Computed values

At the PET-OMat-S (machine-learned potential) level, NiCuZnAl [F-43m] shows a shear modulus (Hill average) of 50.14 GPa, a Young's modulus (Hill average) of 133.8 GPa, an elastic constant C11 of 157.1 GPa, an elastic constant C12 of 123.6 GPa, an elastic constant C44 of 100.1 GPa and a Poisson's ratio (Hill average) of 0.335. According to MACE-MPA-0 (machine-learned potential), Sr2CaP2O8 [R-3m] has a shear modulus (Hill average) of 41.93 GPa, a Young's modulus (Hill average) of 109.0 GPa, an elastic constant C11 of 145.4 GPa, an elastic constant C12 of 65.86 GPa, an elastic constant C13 of 50.84 GPa and an elastic constant C33 of 190.3 GPa.